Simulation summary

SrCaTi2O6 (#225)
functional: MACE-MPA-0 (machine-learned potential)
G_Hill: 105.7 GPa
Young's modulus (Voigt–Reuss–Hill average): 264.6 GPa
single-crystal elastic constant C11: 323.0 GPa
single-crystal elastic constant C12: 105.3 GPa
single-crystal elastic constant C44: 103.6 GPa
polycrystalline Poisson's ratio ν (Hill average): 0.252

Hf2PtNiSi2 (#11)
functional: SevenNet-l3i5 (machine-learned potential)
G_Hill: 59.04 GPa
Young's modulus (Voigt–Reuss–Hill average): 159.6 GPa

RbLiTa2O6 (#160)
functional: MACE-MPA-0 (machine-learned potential)
G_Hill: 25.03 GPa
Young's modulus (Voigt–Reuss–Hill average): 70.72 GPa
polycrystalline Poisson's ratio ν (Hill average): 0.413

Ba2ZnS3 (P-6)
functional: SevenNet-0 (machine-learned potential)
G_Hill: 8.67 GPa
Young's modulus (Voigt–Reuss–Hill average): 23.30 GPa
single-crystal elastic constant C11: 46.00 GPa
single-crystal elastic constant C12: 31.98 GPa
single-crystal elastic constant C13: 9.27 GPa
single-crystal elastic constant C33: 38.76 GPa

Ga2InSb3 (#156)
functional: DFT-PBEsol
G_Hill: 26.11 GPa
Young's modulus (Voigt–Reuss–Hill average): 66.54 GPa
single-crystal elastic constant C11: 86.77 GPa
single-crystal elastic constant C12: 31.45 GPa
single-crystal elastic constant C13: 27.22 GPa
single-crystal elastic constant C33: 96.43 GPa

4H-Ge (P63/mmc), started as P63/mmc
functional: GFN1-xTB (tight binding)
G_Hill: 30.20 GPa
Young's modulus (Voigt–Reuss–Hill average): 79.16 GPa
single-crystal elastic constant C11: 112.0 GPa
single-crystal elastic constant C12: 55.04 GPa
single-crystal elastic constant C13: 42.81 GPa
single-crystal elastic constant C33: 121.8 GPa
measured: Ge (Fd-3m): shear modulus = 55.7 GPa (isotropic average), Young's modulus = 138 GPa

Mg2SnSiP4 (#5)
functional: MACE-MPA-0 (machine-learned potential)
G_Hill: 27.44 GPa
Young's modulus (Voigt–Reuss–Hill average): 73.60 GPa
polycrystalline Poisson's ratio ν (Hill average): 0.341
longitudinal sound velocity v_l (polycrystalline): 6.296 km s⁻¹
isotropic aggregate V_S: 3.093 km s⁻¹
Debye temperature Θ_D from the average sound velocity: 363.1 K

Hg2SSe (#115)
functional: DFT-PBE
remark: doubtful
G_Hill: 13.38 GPa
Young's modulus (Voigt–Reuss–Hill average): 36.60 GPa
single-crystal elastic constant C11: 70.20 GPa
single-crystal elastic constant C12: 27.38 GPa
single-crystal elastic constant C13: 41.01 GPa
single-crystal elastic constant C33: 56.17 GPa